DFT-r2SCAN run on LiIrAl2 in Fm-3m finished: electronic DOS in a window of about ±0.2 eV centered on the Fermi energy = 0.373 states/eV per atom, mean Fermi velocity ⟨v_F⟩ = 7.984 10⁵ m/s
DFT-PBEsol run on ScCu2InO4 in C2/m, #12 finished: effective mass of electrons = 0.50 mₑ